Calculated properties

Task: estimate the r2SCAN+rVV10 result for the polar Pca2₁ phase of Hf0.5Zr0.5O2 with 3.12 cat.% Sr and compensating vacancies on 1.56% of O sites (clamped to the polar phase's (001) plane at 0% biaxial strain, in its own lowest orientation, one quasi-random Zr16Hf15SrO63 cell).
Answer: mean Bader charge of Sr 1.59 e, mean Bader charge of Hf 2.73 e, mean Bader charge of Zr 2.69 e and mean Bader charge of O -1.36 e